DFT results

Compound; Symmetry; Case; Theory; d(Si–Ga) of the most stretched bond at shear strain γ = 0% [angstrom]; d(Si–Ga) of the most stretched bond at shear strain γ = 1.4% [angstrom]; d(Si–Ga) of the most stretched bond at shear strain γ = 3.5% [angstrom]; d(Si–Ga) of the most stretched bond at shear strain γ = 7% [angstrom]; d(Si–Ga) of the most stretched bond at shear strain γ = 10.5% [angstrom]; d(Si–Ga) of the most stretched bond at shear strain γ = 14% [angstrom]
Si; Fd-3m; ordered alloy formed by replacing 1 out of every 16 Si atoms with Ga, neutral Si15Ga cell of symmetry F-43m, in shear on (111) along [11-2], other stresses relaxed; r2SCAN meta-GGA; 2.382; 2.383; 2.388; 2.396; 2.406; 2.414